First-principles data

| formula | space group | method | result |
|---|---|---|---|
| monoclinic dipotassium dimolybdate (K₂Mo₂O₇) | C2/m | DFT-r2SCAN | 3p orbital population per K atom (occupied states) 6.0; K 3p-band center vs. VBM (occupied states) -10.25 eV; 4d orbital population per Mo atom (occupied states) 3.4; Mo 4d-band center vs. VBM (occupied states) -3.08 eV; 2p orbital population per O atom (occupied states) 4.8; O 2p-band center vs. VBM (occupied states) -1.47 eV |
| orthorhombic RuCsTeO₆ | Imma | DFT-r2SCAN | 5p orbital population per Cs atom (occupied states) 6.0; Cs 5p-band center vs. VBM (occupied states) -6.45 eV; 4d orbital population per Ru atom (occupied states) 5.5; Ru 4d-band center vs. VBM (occupied states) -4.28 eV; 5s orbital population per Te atom (occupied states) 0.7; Te 5s-band center vs. VBM (occupied states) -10.54 eV |
| YCoNiB2 | I-4m2 | DFT-r2SCAN | 4d orbital population per Y atom (occupied states) 2.0; centroid of the occupied Y 4d PDOS (EF = 0) -3.48 eV; 3d orbital population per Co atom (occupied states) 7.8; centroid of the occupied Co 3d PDOS (EF = 0) -2.58 eV; 3d orbital population per Ni atom (occupied states) 8.7; centroid of the occupied Ni 3d PDOS (EF = 0) -3.29 eV |
| orthorhombic SnCuNi₂ | Pmmn | DFT-r2SCAN | 3d orbital population per Ni atom (occupied states) 9.0; centroid of the occupied Ni 3d PDOS (EF = 0) -1.86 eV; 3d orbital population per Cu atom (occupied states) 9.7; centroid of the occupied Cu 3d PDOS (EF = 0) -3.23 eV; 5s orbital population per Sn atom (occupied states) 1.4; centroid of the occupied Sn 5s PDOS (EF = 0) -8.77 eV |
| triclinic Pt₇Rh₅ | P1̄ | DFT-r2SCAN | 4d orbital population per Rh atom (occupied states) 8.2; centroid of the occupied Rh 4d PDOS (EF = 0) -2.80 eV; 5d orbital population per Pt atom (occupied states) 8.9; centroid of the occupied Pt 5d PDOS (EF = 0) -3.65 eV |
| Eu2Ta2O7 | Cmcm | DFT-r2SCAN | 5d orbital population per Eu atom (occupied states) 0.8; centroid of the occupied Eu 5d PDOS (EF = 0) -6.17 eV; 4f orbital population per Eu atom (occupied states) 6.8; centroid of the occupied Eu 4f PDOS (EF = 0) -0.38 eV; 5d orbital population per Ta atom (occupied states) 2.4; centroid of the occupied Ta 5d PDOS (EF = 0) -7.21 eV |
| BaPtGa3 | Cmcm | DFT-r2SCAN | 5p orbital population per Ba atom (occupied states) 5.9; centroid of the occupied Ba 5p PDOS (EF = 0) -13.16 eV; 5d orbital population per Pt atom (occupied states) 9.1; centroid of the occupied Pt 5d PDOS (EF = 0) -3.27 eV; 4s orbital population per Ga atom (occupied states) 1.2; centroid of the occupied Ga 4s PDOS (EF = 0) -6.05 eV |
| hexagonal In₃CuY₃Ge₂ | P6̄2m | DFT-r2SCAN | 4d orbital population per Y atom (occupied states) 2.1; centroid of the occupied Y 4d PDOS (EF = 0) -2.44 eV; 3d orbital population per Cu atom (occupied states) 9.7; centroid of the occupied Cu 3d PDOS (EF = 0) -3.55 eV; 5s orbital population per In atom (occupied states) 1.1; centroid of the occupied In 5s PDOS (EF = 0) -6.14 eV |